First-principles data

We ran r2SCAN on the (20-1) surface of Fe3Se4 (triiron tetraselenide) [C2/m, monoclinic] (outermost layer Se, subsurface Se and Fe) and found that its cleavage energy is 6.6 meV/Å^2 and its scalar surface stress ½ Tr f (positive if tensile) is 0.1 N/m.

When the (100) surface of C14H9CuNO5 [P2_1, monoclinic] (outermost layer H (out of C3H3), subsurface H (out of CH), 2 C (out of C3H2), H, CH2 (out of C3H2), N, C, C (out of CH), C3H2 (out of C3H3) and C) is calculated with r2SCAN+rVV10, the cleavage energy is 28.4 meV/Å^2, the ESS − EV (filled surface states) is 0.12 eV and the scalar surface stress ½ Tr f (positive if tensile) is 0.3 N/m.

We ran r2SCAN+rVV10 on the (001) surface of C14H14MnN2O5S2 [C2/c, monoclinic] (outermost layer H (out of CHS), subsurface half a layer of H, CS (out of CHS), H, C, 2 C, O, CH, C, HO, C, N, H, H, MnO, H, H, N, C, HO, C, CH, O, 2 C, C, H and CHS) and found that its cleavage energy is 21.0 meV/Å^2 and its scalar surface stress ½ Tr f (positive if tensile) is 0.1 N/m.

When the (100) surface of Ba6IrO2 [C2/c] (ending in 2 Ba over Ba) is calculated with r2SCAN+rVV10, the cleavage energy is 28.3 meV/Å^2 and the scalar surface stress ½ Tr f (positive if tensile) is 0.1 N/m.

When the (0001) surface of Zr2PSe2 [R-3m] (ending in Se over Zr) is calculated with r2SCAN+rVV10, the cleavage energy is 23.2 meV/Å^2 and the scalar surface stress ½ Tr f (positive if tensile) is 0.0 N/m.

We ran r2SCAN+rVV10 on the (010) surface of UO2Br [Cmcm, orthorhombic] (outermost layer Br, subsurface UO) and found that its cleavage energy is 14.7 meV/Å^2 and its scalar surface stress ½ Tr f (positive if tensile) is 0.1 N/m.

We ran r2SCAN+rVV10 on the (001) surface of Bi2AgF12 [P-1, triclinic] (outermost layer F, subsurface F and BiF) and found that its cleavage energy is 20.3 meV/Å^2 and its scalar surface stress ½ Tr f (positive if tensile) is 0.0 N/m.

We ran r2SCAN+rVV10 on the (0001) surface of W2Ta2O11 [R-3m, rhombohedral] (outermost layer O, subsurface W) and found that its cleavage energy is 38.1 meV/Å^2 and its scalar surface stress ½ Tr f (positive if tensile) is -0.5 N/m.

We ran r2SCAN+rVV10 on the (001) surface of NbS2F2 [P-1, triclinic] (outermost layer S, subsurface SF2) and found that its cleavage energy is 17.5 meV/Å^2 and its scalar surface stress ½ Tr f (positive if tensile) is 0.1 N/m.

When the (001) surface of vulcanite CuTe [Pmmn] (ending in Te over Cu) is calculated with r2SCAN+rVV10, the cleavage energy is 22.6 meV/Å^2 and the scalar surface stress ½ Tr f (positive if tensile) is 0.1 N/m.

We ran r2SCAN+rVV10 on the (010) surface of HfS3 (hafnium trisulfide) [Cmcm, orthorhombic] (outermost layer 2 S, subsurface Hf) and found that its cleavage energy is 18.4 meV/Å^2 and its scalar surface stress ½ Tr f (positive if tensile) is -0.1 N/m.

We ran r2SCAN+rVV10 on the (0001) surface of Zn2P2Se6 (zinc phosphorus triselenide) [R-3, rhombohedral] (outermost layer 3 Se, subsurface P) and found that its cleavage energy is 18.3 meV/Å^2 and its scalar surface stress ½ Tr f (positive if tensile) is 0.0 N/m.

When the (010) surface of PbS (lead sulfide) [Cmcm, orthorhombic] (outermost layer Pb, subsurface S) is calculated with r2SCAN+rVV10, the cleavage energy is 31.0 meV/Å^2 and the scalar surface stress ½ Tr f (positive if tensile) is 0.0 N/m.

We ran r2SCAN+rVV10 on the (0001) surface of HfS2 (hafnium disulfide) [R-3m, rhombohedral] (outermost layer S, subsurface Hf) and found that its cleavage energy is 17.5 meV/Å^2 and its scalar surface stress ½ Tr f (positive if tensile) is -0.1 N/m.

We ran r2SCAN on the (010) surface of RhLaCa2 [Cmcm, orthorhombic] (outermost layer La, subsurface 2 Ca) and found that its cleavage energy is 60.3 meV/Å^2 and its scalar surface stress ½ Tr f (positive if tensile) is 0.0 N/m.

When the (001) surface of TiSe3 (titanium triselenide) [P2_1/m, monoclinic] (outermost layer 2 Se, subsurface Ti) is calculated with r2SCAN+rVV10, the cleavage energy is 23.1 meV/Å^2 and the scalar surface stress ½ Tr f (positive if tensile) is 0.0 N/m.

We ran r2SCAN+rVV10 on the (001) surface of Cu2Te [C2/m] (ending in Te over Cu) and found that its cleavage energy is 25.2 meV/Å^2 and its scalar surface stress ½ Tr f (positive if tensile) is 0.0 N/m.

When the (0001) surface of Te4O9 [R-3, rhombohedral] (outermost layer 3 O, subsurface 3 Te, 3 O and 3 O) is calculated with r2SCAN+rVV10, the cleavage energy is 33.2 meV/Å^2 and the scalar surface stress ½ Tr f (positive if tensile) is 0.1 N/m.

When the (20-1) surface of TiZr2Se6 [C2/m, monoclinic] (outermost layer 3 Se, subsurface Zr2Ti) is calculated with r2SCAN+rVV10, the cleavage energy is 21.1 meV/Å^2 and the scalar surface stress ½ Tr f (positive if tensile) is 0.0 N/m.

We ran r2SCAN+rVV10 on the (010) surface of C14H13AgBF4N5 [P-1, triclinic] (outermost layer H (out of HF), subsurface F, F (out of HF) and H) and found that its cleavage energy is 18.6 meV/Å^2 and its scalar surface stress ½ Tr f (positive if tensile) is 0.0 N/m.

We ran r2SCAN+rVV10 on the (100) surface of AgNbO7Se2 [Cmcm, orthorhombic] (outermost layer Se, subsurface O) and found that its cleavage energy is 39.1 meV/Å^2 and its scalar surface stress ½ Tr f (positive if tensile) is 0.2 N/m.

We ran r2SCAN+rVV10 on the (001) surface of HfTe [P4/nmm, tetragonal] (outermost layer Te, subsurface Hf) and found that its cleavage energy is 33.3 meV/Å^2 and its scalar surface stress ½ Tr f (positive if tensile) is 0.4 N/m.

When the (100) surface of TlKO [C2/m, monoclinic] (outermost layer K, subsurface Tl) is calculated with r2SCAN, the cleavage energy is 21.0 meV/Å^2 and the scalar surface stress ½ Tr f (positive if tensile) is 0.1 N/m.

We ran r2SCAN+rVV10 on the (001) surface of BiAsSe [C2/m] (ending in Se over Bi) and found that its cleavage energy is 29.0 meV/Å^2 and its scalar surface stress ½ Tr f (positive if tensile) is 0.1 N/m.